Formula	Space group	System	Theory	Remark	Result
Ag2CuSiS4	I-4, no. 82	-	r²SCAN	-	N(E) within ~0.4 eV of EF 0.574 states/eV per atom
Fe3PdNi6(010) surface	P2_1/m, no. 11	8.1-Å-thick slab	PBEsol	-	N(E) within ~0.2 eV of EF 1.021 states/eV per atom; electron spin polarization in an energy window around EF -68.89 %; maximum site-projected spin moment 2.922 Bohr magnetons
ZrPdAs	P31m, no. 157	-	r²SCAN	-	N(E) within ~0.4 eV of EF 0.576 states/eV per atom
Zr3Ni4Ge2Si2	C2/m, no. 12	neutral H interstitial defect (H(i)), 33-atom supercell, referenced to the pure elements	r²SCAN	-	energy of formation 0.69 eV
InAlS2Se	Cmc2_1, no. 36	two-dimensional structure, 1-layer	LDA	-	calculated VBM–CBM gap 2.00 eV
Ni2AgCuAl6	P3m1	neutral Al vacancy (next to 1 Ag, 6 Al and 4 Ni), 40-atom cell	r²SCAN	-	N(E) within ~0.4 eV of EF 0.209 states/eV per atom
Ti2Pt9Ge	P4/mmm, no. 123	neutral Ti-on-Pt antisite defect (TiPt) (site 2 of 4), 24-atom supercell, referenced to the pure elements	PBEsol	-	energy of formation 0.01 eV
Ca2Bi3	C2/m	(010) surface, 9.0 Å film	LDA	doubtful: it includes the strain energy of another functional's geometry	surface energy per unit area 0.78 J m⁻²
ZnBi2O4	C2/m	(010) surface, 6.8 Å film	r²SCAN	-	E_vac − E_CBM 3.00 eV
U2Ni2In(100) surface	P4/mbm, no. 127	3.7-Å-thick slab	LDA	-	magnetic moment per atom 0.62 μ_B/atom
LiCaUF8	I-4, no. 82	-	PBEsol	-	maximum site-projected spin moment 0.855 Bohr magnetons
Ba6Mg6In4GaGe	P-62m	-	vdW-DF-cx	-	N(E) within ~0.4 eV of EF 0.735 states/eV per atom